First-principles data

[MACE-MPA-0 (machine-learned potential)] SrSn2As2 (R-3m), +0.8% equibiaxial strain in (0001) (remark: without LO-TO splitting): highest Γ-point phonon frequency = 174 cm-1
[PET-OMat-S (machine-learned potential)] MnCoF4 (Cmmm) (remark: without LO-TO splitting): highest Γ-point phonon frequency = 470 cm-1